## CdZn4Se5 (I-4m2), (001) surface, ending in half a plane of Cd over Se, from the bulk band edges
DFT-HSE06 results
CBM depth below vacuum: 3.5 eV

## GaRhO3 (gallium rhodium oxide) (R-3), (01-12)-oriented surface, 2 O termination above Ga
DFT-r2SCAN results
γ_surf: 1.5 J m-2

## cubic diamond (carbon), (Be_C–Sn_C) defect complex
DFT-HSE06 results
complex binding energy for (Be_C-Sn_C)[+] formed from Be_C[+] + Sn_C[0] (energy cost of separating the pair): 6.06 eV
complex binding energy for (Be_C-Sn_C)[0] formed from Be_C[0] + Sn_C[0] (energy cost of separating the pair): 5.70 eV
complex binding energy for (Be_C-Sn_C)[−] formed from Be_C[−] + Sn_C[0] (energy cost of separating the pair): 1.88 eV
complex binding energy for (Be_C-Sn_C)[2−] formed from Be_C[2−] + Sn_C[0] (energy cost of separating the pair): -1.15 eV

## ScMgPd2Ga2 intermetallic (P-3m1), (10-11)-oriented surface, half a plane of Sc termination above Ga
DFT-r2SCAN results
out-of-plane displacement of outer scandium atoms (positive away from the slab centre): -0.35 Å